Computed values

r2SCAN ΔSCF predicts that a Ga atom (with a share of the trapped electrons; neighbours O at 1.86, 1.89 and 1.90 Å; nearest metal In at 2.64 Å; 4.2 Å from the defect) at interstitial H (charge -1; as a hydroxyl; nearest metals Zn at 2.5 Å, Ga at 2.5 Å, In at 2.6 Å, In at 2.7 Å and Zn at 3.0 Å) in low-density non-crystalline InGaZnO₄ (mass density 5.24 g/cm³) (remark: not checked against measurements; a learned potential made the glass; metals trap two of the electrons, and in HSE06 such forms are almost never as stable as charge +1; includes a lasting rearrangement of the glass; without the cell's charged background, about 0.2 eV higher per unit of positive charge) has a core-level Ga 2p binding-energy shift (relative to its element's mean in the defect-free film) of -0.26 eV.
r2SCAN ΔSCF gives a Ga atom (neighbours O at 1.84, 1.85 and 1.89 Å; H at 1.59 Å; nearest metal In at 2.99 Å; 1.59 Å from the defect) at an O vacancy holding one H (charge +1; as H on metal; the missing O was bonded to 3 In and 1 Ga; nearest metals Ga at 1.8 Å, In at 2.3 Å, In at 2.4 Å, In at 2.8 Å and In at 3.7 Å) in amorphous In-Ga mixed oxide with a molar In-to-Ga ratio of 3:1 (remark: not checked against measurements; a learned potential made the glass; without the cell's charged background, about 0.2 eV higher per unit of positive charge) a core-level Ga 2p binding-energy shift (relative to its element's mean in the defect-free film) of 0.32 eV.
r2SCAN ΔSCF on HSE06 geometries predicts that a Ga atom (bonded to 1 H at 1.53 Å and 3 N at 1.95 to 1.98 Å; 0.9 Å into the GaN from the interface at the Ga face (0001) of GaN) in a stack of Al2SiO5 on GaN(0001) (remark: atoms' shifts narrowly missed their lab check; one small model of the interface) has a core-level Ga 2p binding-energy shift (relative to the mean line inside the GaN) of -0.20 eV.
HSE06 ΔSCF on r2SCAN geometries predicts that a Ga atom (neighbours O at 1.86, 1.87, 1.89, 2.07 and 2.21 Å; nearest metal Ga at 2.72 Å; 3.47 Å from the defect) at interstitial H (charge +1; as a hydroxyl; nearest metals Ga at 2.3 Å, Ga at 2.6 Å, Ga at 2.6 Å, Ga at 2.7 Å and Ga at 2.9 Å) in amorphous In-Ga mixed oxide with a molar In-to-Ga ratio of 1:5 (remark: not checked against measurements; a learned potential made the glass; without the cell's charged background, about 0.2 eV higher per unit of positive charge) has a core-level Ga 2p binding-energy shift (relative to its element's mean in the defect-free film) of 0.70 eV.
HSE06 ΔSCF on r2SCAN geometries gives a Ga atom (neighbours O at 1.89, 1.94, 1.94, 1.95 and 2.13 Å; nearest metal Zn at 2.80 Å; 1.7 Å from the defect) at an O vacancy (charge +2; the missing O was bonded to 2 Ga and 1 Zn; nearest metals Ga at 1.7 Å, Zn at 1.9 Å, Ga at 1.9 Å, Zn at 3.3 Å and In at 3.3 Å) in amorphous In-Ga-Zn oxide (In:Ga:Zn = 1:1:2) (remark: not checked against measurements; a learned potential made the glass; the structure isn't a minimum in HSE06; includes a lasting rearrangement of the glass; without the cell's charged background, about 0.2 eV higher per unit of positive charge) a core-level Ga 2p binding-energy shift (relative to its element's mean in the defect-free film) of 0.48 eV.
r2SCAN ΔSCF gives a Ga atom (neighbours O at 1.79, 1.89 and 1.90 Å; H at 1.62 Å; nearest metal Zn at 3.10 Å; 1.62 Å from the defect) at an O vacancy holding two H (charge 0; as two H on metals; the missing O was bonded to 1 Ga and 3 Zn; nearest metals Ga at 1.9 Å, Zn at 2.0 Å, Zn at 2.0 Å, Zn at 2.3 Å and Ga at 3.4 Å) in amorphous In-Ga-Zn oxide (In:Ga:Zn = 1:3:6) (remark: not checked against measurements; a learned potential made the glass) a core-level Ga 2p binding-energy shift (relative to its element's mean in the defect-free film) of 0.11 eV.
LAK ΔSCF on r2SCAN geometries predicts that a Ga atom (neighbours O at 1.89, 1.90, 2.02 and 2.02 Å; H at 1.68 Å; nearest metal Zn at 2.72 Å; 1.68 Å from the defect) at interstitial H (charge -1; as H on metal; nearest metals Ga at 1.7 Å, Zn at 2.0 Å, Zn at 2.4 Å, Zn at 2.8 Å and Zn at 3.2 Å) in In-Ga-Zn oxide (amorphous, 2:1:3 metal atomic ratio) (remark: not checked against measurements; a learned potential made the glass; usually not the lowest form at this charge; without the cell's charged background, about 0.2 eV higher per unit of positive charge) has a core-level Ga 2p binding-energy shift (relative to its element's mean in the defect-free film) of -0.41 eV.
r2SCAN ΔSCF on HSE06 geometries gives a Ga atom (bonded to 4 O at 1.88 to 2.15 Å and 1 N at 2.04 Å; bonded to the added N; 1.1 Å into the amorphous InGaZnO4 from the interface) at an O vacancy with added N (charge +1; 0.1 Å into the amorphous InGaZnO4 from the interface) in a stack of a-Al₂O₃/a-InGaZnO₄ stack (remark: atoms' shifts narrowly missed their lab check; one small model of the interface; includes a wider rearrangement of the stack) a core-level Ga 2p binding-energy shift (relative to the same atom without the defect) of 0.18 eV.